Calculations on a (010)-oriented surface of Ti3Re2AgCd (Cmmm, #65) with r2SCAN yield a WF of 4.1 eV.
With r2SCAN+rVV10, we obtain for a (001)-oriented surface of Ce4Ni3N7 (Immm, #71) (non-spin-polarized) a surface energy per unit area of 1.5 J m-2.
Calculations on Li3B13N13 (Pm) with r2SCAN+rVV10 yield a volume per atom of 9 A^3/atom.
Calculations on a (201)-oriented surface of MgAs2O4 (P4_2/mbc, #135) with r2SCAN yield a surface energy per unit area of 0.5 J m-2.
Calculations on a (100)-oriented surface of Y6Ti21C26 (Fm-3m, #225) with r2SCAN yield a surface energy per unit area of 1.3 J m-2.
With r2SCAN, we obtain for La2GaAl3 (P-6m2, #187) a bulk elastic modulus of 66 GPa.
Calculations on Ti2Ru3O10 (Cmmm, #65) with r2SCAN yield a theoretical density of 5.90 g/cm^3, an energy above the convex hull of competing phases of 24 meV atom⁻¹, an atomisation energy per atom of 5.80 eV/atom and a density of states at the Fermi level of 0.24 per eV per atom.
With r2SCAN, we obtain for Sm18Si4As17 (P3m1) a formation energy per atom of -1.6 eV/atom.
Calculations on SrCd2As6O18 (R-3m, #166) with r2SCAN+rVV10 yield a net magnetization of 0.0 μB/atom.
Calculations on a (110)-oriented surface of CsCl-type CuBe with r2SCAN yield a WF of 5.1 eV.
Calculations on BaMg3Ga2Ge2O10Cl2 (P-1, #2) with r2SCAN yield a bulk elastic modulus of 82 GPa.
With HSE06 (on a learned potential's structures, which DFT didn't relax again where its forces were small, with any size correction from that potential's own relaxations, and in HSE06's lattice), we obtain for NaBaHfTaO6 (F-43m) (ion: Cu, by: interstitial, directions: 1) a HSE06-calculated migration energy Em of Cu_i along the easiest route of 2.73 eV.
Calculations on Hf3SeS (P4/nmm, #129) with r2SCAN+D4 yield a formation energy per atom of -1.2 eV/atom.
Calculations on Ti3Pt2C2 (R-3m, #166) with r2SCAN yield a net magnetization of 0.0 μB/atom.
Calculations on NaCu2Si2 (I4/mmm, #139) with r2SCAN yield a net magnetization of 0.0 μB/atom.
Calculations on HgZn3O4 (I-4m2, #119) with r2SCAN+rVV10 yield a net magnetization of 0.0 μB/atom.
With r2SCAN, we obtain for ZnBeS2 (Pmn2_1, #31) a theoretical density of 3.41 g/cm^3, an energy above the convex hull of competing phases of 25 meV atom⁻¹ and an atomisation energy per atom of 3.87 eV/atom.
Calculations on La3Cu3Sb4 (I-43d, #220) with r2SCAN yield a theoretical density of 7.51 g/cm^3, an energy above the convex hull of competing phases of -6 meV atom⁻¹ and an atomisation energy per atom of 4.31 eV/atom.
Calculations on orthorhombic perovskite NaUO3 with r2SCAN yield a formation energy per atom of -3.1 eV/atom. Experimentally, NaUO3 (Pnma) has a formation enthalpy of -1494.9 kJ/mol (298.15 K, solution calorimetry).
Calculations on the (01-12) surface of BaZnO2 (P3121) with r2SCAN yield a surface energy per unit area of 0.8 J m-2.
With r2SCAN, we obtain for InAlO3 (C2/m, #12) a theoretical min. direct gap of 3.36 eV.
Calculations on Cu5AuGe5BO18 (P1, #1) with r2SCAN+U yield a largest local moment of 0.70 Bohr magnetons and an energy by which FM order is favored over the best competing order of -21.1 meV per magnetic atom.
With r2SCAN, we obtain for Ti3P4 (R-3m, #166) a theoretical density of 3.80 g/cm^3, an energy above the convex hull of competing phases of 109 meV atom⁻¹, an atomisation energy per atom of 4.96 eV/atom and a density of states at the Fermi level of 0.49 per eV per atom.
Calculations on Sb4OS3Br4 (P1, #1) with r2SCAN yield a formation energy per atom of -0.6 eV/atom.
With r2SCAN, we obtain for TiVMoN3 (R3, #146) a bulk elastic modulus of 343 GPa.
With r2SCAN+rVV10, we obtain for NaMgScGe2Se6 (P312, #149) a formation energy per atom of -1.1 eV/atom.
Calculations on CsZr27Bi18N18 (P3m1, #156) with r2SCAN yield a bulk elastic modulus of 30 GPa.
With r2SCAN, we obtain for HfVS3 (C2/m, #12) a volume per atom of 20 A^3/atom.
Calculations on the (130) surface of Ti2Ge3Si (C2) with r2SCAN yield a surface energy per unit area of 1.4 J m-2.
Calculations on CoOsO4 (C2/m, #12) with r2SCAN yield an energy above the convex hull of competing phases of 21 meV atom⁻¹.
With r2SCAN, we obtain for Pt6InSb (Fm-3m, #225) a G of 57.3 GPa and an elastic modulus of 158 GPa.
With r2SCAN, we obtain for ZnWO4 (P2/c, #13) a G of 55 GPa and an elastic modulus of 149 GPa.